DFT results

Compound, Symmetry, Case, Method, Remark, ⁹¹Zr quadrupole coupling constant C_Q [MHz], EFG asymmetry (V_xx − V_yy)/V_zz
monoclinic ZrO2, -, "Fe atom occupying a Zr lattice site (FeZr), charge -2, spin 2, about C1 symmetry, nucleus: Zr with 7 O at 1.96 to 2.34 Å, 3.87 Å from the atom with the most spin", HSE, not checked against measurements, -21.7, 0.68
HfZrO4, Pc, "F on O's site next to La on Zr's site, polar orthorhombic phase, Hf and Zr in alternate (001) planes, charge -1, spin 1/2, on the O site with 1 Hf and 2 Zr at a mean 2.11 Å, about C1 symmetry, nucleus: Zr with 7 O at 2.07 to 2.22 Å, 3.3 Å from the atom with the most spin", HSE, "not checked against measurements; this charge is never the stable one; the sign means little, as η is near 1", -10.8, 0.96